Formula, Space group, System, Functional, Remark, Result
GdS, Fm-3m, -, WC, not the ground state, density of states within about 0.2 eV of the Fermi level 0.771 states/eV per atom; mean Fermi velocity 4.620 10⁵ m/s; spin polarisation near the Fermi level -50.73 %; largest spin moment on one atom 6.805 μB
La2FeAlO6, Fm-3m, -, LDA, -, density of states within about 0.2 eV of the Fermi level 0.432 states/eV per atom; spin polarisation near the Fermi level -99.97 %; largest spin moment on one atom 0.802 μB
CeMg, Pm3̄m, +0.8% [001] uniaxial strain, PBE, doubtful, density of states within about 0.2 eV of the Fermi level 2.849 states/eV per atom
PbSi₃C₃Sn, P3m1, -, LDA, -, density of states within about 0.2 eV of the Fermi level 0.218 states/eV per atom
B2 IrAl, Pm-3m, at 8 GPa, vdW-DF-C09, doubtful, density of states within about 0.2 eV of the Fermi level 0.257 states/eV per atom; mean Fermi velocity 4.716 10⁵ m/s
Cu₃Se₂, P4̄2₁m, biaxially strained by -1% in the (001) plane, PBE+D4, -, density of states within about 0.2 eV of the Fermi level 0.827 states/eV per atom
SnGe₆Si, R3m, biaxially strained by -1% in the (112̄0) plane, WC, -, "density of states within about 0.2 eV of the Fermi level 0.027 states/eV per atom; energy relative to the unstrained cell 1.931 meV/atom; mean in-plane stress, positive in tension -1.337 GPa"
NbW₂Ge₃Si₃, I4mm, "(100) plane strained biaxially by +2%, remaining dimensions unchanged", PBEsol, -, "density of states within about 0.2 eV of the Fermi level 0.268 states/eV per atom; mean in-plane stress, positive in tension 8.381 GPa"